gas-phase reaction Sc(Me-amd)3 → Sc(Me-amd)2 + Me-amd, Me-amd: N,N'-dimethylacetamidinate by a collision-limit estimate on ωB97M(2)//PBE0-D3(BJ) with Lindemann falloff (remark: not checked against measurements) => log10 of an upper bound on the rate constant in s⁻¹ (300 °C, in 100 Pa of N2) -22.1